Compound	System	Functional	Remark	Result
amorphous Si4O5N2	C on N's site	HSE06	this method failed its lab check in oxides; a learned potential made the glass; HSE06 spreads holes too much in silica; the carrier often lies away from the defect	σ of ε(+2/0) − E_VBM over sites 0.48 eV
amorphous Si42.86N57.14	Se on the Si site	HSE06	this method failed its lab check in oxides; a learned potential made the glass	σ of ε(+2/+1) − E_VBM over sites 0.54 eV